Relaxed structures from a DFT study of the etch step *Hf + *OH + HF(g) + HF(g) → *Hf-F + HF(g) + H2O(g) (HF turning OH into H2O, with a second HF as the proton's relay) on hydroxylated monoclinic HfO2(-111), with 2.3 terminal OH and 2.3 bridging OH per nm²

They can include metastable forms and reference structures, such as a clean host or a free molecule. Learned potentials proposed many of the starting structures, and made any amorphous part.

A slab (FH11Hf36O77), relaxed in r2SCAN+rVV10 with the first 45 atoms held:
125
Lattice="11.8704 0 0 -4.9449 11.0328 0 0 0 25" pbc="T T F"
H 5.751 0.775 6.004
H 0.148 4.439 6
H 6.411 8.122 6.001
O 6.536 0.742 6.556
O 0.933 4.409 6.553
O 7.196 8.091 6.554
H 7.313 2.317 6.789
H 1.708 5.995 6.787
H -3.897 9.674 6.787
O 7.827 3.063 7.194
O 2.221 6.74 7.193
O -3.384 10.418 7.194
O 10.59 0.437 7.717
O 4.985 4.115 7.717
O -0.62 7.793 7.717
O 4.18 0.523 7.891
O -1.425 4.201 7.891
O 4.84 7.878 7.891
O 1.743 1.992 8.309
Hf 9.5 2.307 8.263
O 8.008 5.67 8.308
Hf 3.895 5.984 8.263
O 2.403 9.348 8.307
Hf -1.71 9.662 8.263
Hf 6.26 0.164 8.485
O 8.253 0.694 8.528
Hf 3.756 2.563 8.468
Hf 0.655 3.841 8.484
O 2.648 4.372 8.528
Hf -1.849 6.241 8.467
Hf 6.92 7.519 8.484
O -2.957 8.05 8.527
Hf 4.416 9.918 8.467
Hf 0.508 0.409 8.787
Hf 6.774 4.087 8.787
Hf 1.168 7.764 8.787
O 5.817 2.115 9.188
O 0.213 5.793 9.187
O 6.478 9.47 9.187
O -0.555 2.245 9.378
O 5.71 5.923 9.378
O 0.105 9.6 9.378
O 8.502 3.201 9.729
O 2.897 6.879 9.728
O -2.708 10.556 9.728
O 3.699 2.768 10.435
O -1.906 6.446 10.435
O 4.359 10.119 10.435
O 6.613 0.147 10.786
O 1.007 3.827 10.787
O 7.275 7.505 10.79
O 0.206 0.298 10.939
O 6.471 3.977 10.939
O 0.864 7.654 10.939
Hf 5.491 1.978 11.297
Hf -0.114 5.655 11.298
Hf 6.151 9.333 11.297
Hf -0.267 2.277 11.547
Hf 5.998 5.954 11.548
Hf 0.393 9.632 11.547
O 4.224 0.414 11.616
O -1.38 4.09 11.62
O 4.887 7.768 11.623
O 9.625 1.681 11.674
O 4.021 5.36 11.677
O -1.585 9.037 11.681
Hf 8.512 3.492 11.751
Hf 2.906 7.172 11.752
Hf -2.697 10.854 11.751
Hf 8.36 0.118 11.986
Hf 2.755 3.796 11.987
Hf -2.849 7.472 11.99
O 1.77 1.796 12.355
O 8.038 5.469 12.356
O 2.431 9.148 12.356
O 7.236 1.949 12.502
O 1.632 5.629 12.504
O -3.971 9.307 12.512
O 4.551 3.008 12.847
O 5.213 10.367 12.845
O -1.06 6.682 12.852
O -0.28 2.53 13.579
O 5.987 6.202 13.581
O 0.389 9.901 13.575
O 8.802 3.52 13.921
O 3.199 7.202 13.923
O -2.412 10.888 13.921
O 2.424 3.658 14.084
O -3.194 7.329 14.093
O 3.086 11.012 14.083
Hf 1.47 1.682 14.515
Hf 7.741 5.347 14.507
Hf 2.129 9.036 14.513
O 5.595 1.39 14.739
O -0.009 5.065 14.742
O 6.25 8.741 14.724
Hf 7.589 1.922 14.81
Hf 4.494 3.21 14.812
Hf 1.983 5.602 14.81
Hf -1.114 6.889 14.817
Hf -3.614 9.285 14.789
Hf 5.154 10.564 14.809
O 0.244 0.087 15.011
Hf -1.259 3.464 15.04
O 6.508 3.769 15.008
Hf 5.003 7.147 15.031
O 0.903 7.448 15.002
Hf -0.6 10.819 15.04
O 9.664 1.565 15.405
O 4.059 5.245 15.404
O -1.544 8.917 15.354
O 3.264 1.665 15.572
O -2.345 5.334 15.573
O 3.923 9.019 15.574
O 0.417 2.71 16.101
O 6.682 6.38 16.108
O 1.077 10.065 16.098
H 0.932 3.459 16.506
H 1.589 10.811 16.508
H 7.201 7.075 16.553
O 7.302 1.332 16.733
O 1.7 5.006 16.732
F -3.865 8.786 16.679
H 8.081 1.297 17.294
H 2.479 4.971 17.292
